DFT results

Compound & Symmetry & Functional & Result & expt. \\
\hline
orthorhombic La3NbO7 & Cmcm, #63 & r²SCAN + SOC & electronic band gap at the r2SCAN+SOC level 3.34 eV & La3NbO7 (phase not stated): band gap = 3.9 eV (powder) \\
Ca2MgCu4Ga3 & P-4m2 & r²SCAN & real part of the dielectric constant at a wavelength of 633 nm -13; imaginary relative permittivity (2nk) at 633 nm 9.6 & - \\